{"compound": "VNICl₃", "space_group": "P-1, triclinic", "system": "isolated sheet, 1-layer", "method": "HISS", "electron affinity (EA) [eV]": 4.66}